Simulation summary

bare TiO2 anatase (101) surface, surface Ti atom (bonded to 5 O, and to O of the adsorbate; 0.8 Å below the adsorbate-free surface's top heavy atom; one of 2 alike) beside intact adsorbed RuO4, surface concentration Γ = 0.86 nm⁻²; r2SCAN+rVV10; min. Ti-O bond distance 1.79 Å; d_max(Ti–O) 2.04 Å; r(Ti_surf–O_ads) 2.45 Å
scandium- and chlorine-doped tetragonal Hf0.5Zr0.5O2 (space group P42/nmc) with Sc on 6.25% of the cation sites and Cl on 3.12% of the anion sites, zero stress, one Hf15Zr15Sc2O62Cl2 special quasirandom structure (SQS); DFT-r2SCAN (remark: not checked against measurements; the tetragonal cell is distorted, and is tetragonal only on average); ⟨ε_∞⟩ 4.84
bixbyite In2O3 [Ia-3], Mo on In's site, C2-symmetric In site, charge +2, 1 unpaired electron, no free-carrier scattering, 1e20 defects/cm³; HSE06 (partly with r2SCAN force constants) + T-matrix and Boltzmann transport (remark: the same calculation in r2SCAN missed its lab check on dopants that give free carriers; the defect's scattering is probably a little low; leaves out scattering by the defect's spin or reorientation); average inverse relaxation time for phonon-defect scattering at 0.5 THz (force-constant change ΔK only) 0.029 ns⁻¹; average inverse relaxation time for phonon-defect scattering at 1 THz (force-constant change ΔK only) 0.44 ns⁻¹; average inverse relaxation time for phonon-defect scattering at 1.5 THz (force-constant change ΔK only) 2.2 ns⁻¹; average inverse relaxation time for phonon-defect scattering at 2 THz (force-constant change ΔK only) 7.9 ns⁻¹; average inverse relaxation time for phonon-defect scattering at 3 THz (force-constant change ΔK only) 73 ns⁻¹; average inverse relaxation time for phonon-defect scattering at 4 THz (force-constant change ΔK only) 78 ns⁻¹
amorphous oxide with a metal composition of In:Ga:Zn = 3:2:1, In atom (with a share of the trapped electrons; neighbours O at 2.21, 2.29, 2.35, 2.39 and 2.44 Å; nearest metal In at 3.02 Å; 3.25 Å from the defect) at an O vacancy holding one H (charge -1; as H on metal; the missing O was bonded to 2 In, 1 Ga and 1 Zn; nearest metals Zn at 1.8 Å, Ga at 2.0 Å, In at 2.2 Å, In at 2.6 Å and In at 3.3 Å); r2SCAN ΔSCF (remark: not checked against measurements; a learned potential made the glass; it may ionize in a larger cell; metals trap two of the electrons, and in HSE06 such forms are almost never as stable as charge +1; includes a lasting rearrangement of the glass; without the cell's charged background, about 0.2 eV higher per unit of positive charge); ΔE_B(In 3d) with respect to the pristine-film In average -0.25 eV
zincblende InP [No. 216], defect pair of an O atom occupying a P lattice site and a C atom occupying a P lattice site, most stable configuration of each charge state; DD-r2SCAN; minimum principal component of the elastic dipole tensor for q = 0 (positive = expansive) -17.9 eV; intermediate eigenvalue of the elastic dipole tensor in charge state 0 (positive for lattice expansion) -17.5 eV; largest principal value of the elastic dipole tensor in charge state 0 (positive for lattice expansion) -9.3 eV
Zn2SnO4 (P4122), with 6.25% of Zn replaced by Zr (1.5 × 10^21 cm^-3), neutral dopants periodically arranged on sites of symmetry 2 with 6-fold oxygen coordination, undoped lattice constants from r2SCAN, SOC omitted; DFT-r2SCAN (remark: the same calculation in HSE06 missed its lab check; another form is close in energy, and other methods may prefer it); optical effective mass for E ∥ c (pure host, rigid bands, equal electron count) 0.580 m_e; conductivity effective mass perpendicular to c (pristine host, rigid-band model, same electron density) 0.596 m_e
Na/Ta co-doped BaTiO3 perovskite (4 Na replacing Ba and 4 Ta replacing Ti per 8 f.u.), one SQS realization, cell and ions fully relaxed at 0 GPa, Cc, axes a_pc ≤ b_pc ≤ c_pc; DFT-PBEsol (remark: the same calculation in r2SCAN+rVV10 missed its lab check; the cell is polar, so this may be a frozen ferroelectric's response); soft-mode frequency along the a axis 60 cm^-1; b-axis soft-mode frequency 62 cm^-1; soft-mode frequency along the c axis 62 cm^-1; relative weight of the soft mode in the phonon part of the permittivity (E ∥ a) 0.28; soft-mode fraction of the ionic dielectric constant along b 0.16; fraction of the c-axis ionic permittivity due to the soft mode 0.16
HfSiO4 [No. 141], defect pair of a Ti atom occupying a Hf lattice site and a P atom occupying a Si lattice site, +1 charge state, C_2v configuration; RPBE at r2SCAN's lattice; mean P–O distance (defect P to 4 O neighbours) 1.550 Å